DFT results

InAl3P2As2 (Pm); DFT (PBE); m_e* 0.34 m_0